Computed values

When an In atom (neighbours O at 2.11, 2.19, 2.22, 2.23, 2.24 and 2.35 Å; nearest metal Ga at 3.00 Å; 6.24 Å from the defect) at an O vacancy holding one H (charge 0; as H on metal; the missing O was bonded to 3 In and 1 Zn; nearest metals In at 2.0 Å, In at 2.1 Å, Zn at 2.4 Å, Zn at 3.2 Å and Zn at 3.2 Å) in amorphous In-Ga-Zn oxide (In:Ga:Zn = 2:1:3) is calculated with HSE06 on r2SCAN geometries (remark: not checked against measurements; a learned potential made the glass; it may ionize in a larger cell; this method's Ga and In couplings were 30 to 70% too small in two measured radicals; the isotropic part lacks core polarization; this form is never the stable one in HSE06), the isotropic ¹¹⁵In hyperfine coupling is 59.9 MHz, the principal ¹¹⁵In hyperfine value (smallest in size) is 59.7 MHz, the principal ¹¹⁵In hyperfine value (middle in size) is 59.9 MHz and the principal ¹¹⁵In hyperfine value (largest in size) is 60.2 MHz. We ran r²SCAN on an In atom (neighbours O at 2.11, 2.12, 2.12, 2.20, 2.26 and 2.34 Å; nearest metal In at 3.16 Å; 4.02 Å from the defect) at an O vacancy holding two H (charge +1; as one H on metal and a hydroxyl; the missing O was bonded to 1 In and 2 Ga; nearest metals Ga at 2.0 Å, Ga at 2.2 Å, In at 2.3 Å, Zn at 2.9 Å and Zn at 3.0 Å) in InGaZnO4 with an amorphous structure (remark: not checked against measurements; a learned potential made the glass; it may ionize in a larger cell; this method's Ga and In couplings were 30 to 70% too small in two measured radicals; the isotropic part lacks core polarization; this form is never the stable one in HSE06) and found that its isotropic ¹¹⁵In hyperfine coupling is 162 MHz, its principal ¹¹⁵In hyperfine value (smallest in size) is 160 MHz, its principal ¹¹⁵In hyperfine value (middle in size) is 160 MHz and its principal ¹¹⁵In hyperfine value (largest in size) is 165 MHz. When an In atom (neighbours O at 2.09, 2.13, 2.16, 2.17 and 2.29 Å; nearest metal Zn at 3.00 Å; 2.59 Å from the defect) at an O vacancy (charge +1; the missing O was bonded to 1 In and 3 Zn; nearest metals Zn at 1.8 Å, Zn at 2.0 Å, Zn at 2.4 Å, In at 2.6 Å and Zn at 3.1 Å) in amorphous In-Zn oxide (In:Zn = 1:3) is calculated with r²SCAN (remark: not checked against measurements; a learned potential made the glass; it may ionize in a larger cell; this method's Ga and In couplings were 30 to 70% too small in two measured radicals; the isotropic part lacks core polarization; this form is never the stable one in HSE06), the isotropic ¹¹⁵In hyperfine coupling is 101 MHz, the principal ¹¹⁵In hyperfine value (smallest in size) is 98.0 MHz, the principal ¹¹⁵In hyperfine value (middle in size) is 98.0 MHz and the principal ¹¹⁵In hyperfine value (largest in size) is 106 MHz. When an In atom (neighbours O at 1.99, 2.02, 2.10 and 2.10 Å; nearest metal Zn at 3.17 Å; 3.18 Å from the defect) at interstitial H (charge 0; as H on metal; nearest metals Zn at 1.7 Å, Zn at 2.8 Å, Ga at 2.9 Å, In at 3.2 Å and In at 3.3 Å) in amorphous In-Ga-Zn oxide (In:Ga:Zn = 2:1:2) is calculated with LAK on r2SCAN geometries (remark: a learned potential made the glass; the structure isn't a minimum in HSE06; the isotropic part lacks core polarization; this form is never the stable one in HSE06), the isotropic ¹¹⁵In hyperfine coupling is -26.0 MHz, the principal ¹¹⁵In hyperfine value (smallest in size) is -25.0 MHz, the principal ¹¹⁵In hyperfine value (middle in size) is -25.9 MHz and the principal ¹¹⁵In hyperfine value (largest in size) is -27.3 MHz.